Simulation summary

* orthorhombic Ti3NiIr2InAl2 [Amm2, No. 38]: DFT-r2SCAN reflectance at 450 nm 54 %, reflectance at 550 nm 54 %, reflectance at 633 nm 57 %, reflectance at 650 nm 58 %
* tetragonal MoNi5Zn4 [P4/mmm, No. 123]: DFT-r2SCAN reflectance at 450 nm 49 %, reflectance at 550 nm 60 %, reflectance at 633 nm 63 %, reflectance at 650 nm 63 %
* ScCoNi [Imma]: DFT-r2SCAN reflectance at 450 nm 55 %, reflectance at 550 nm 63 %, reflectance at 633 nm 63 %, reflectance at 650 nm 64 %
* cubic CuAgAuGa [F-43m, No. 216]: DFT-r2SCAN reflectance at 450 nm 47 %, reflectance at 550 nm 31 %, reflectance at 633 nm 89 %, reflectance at 650 nm 90 %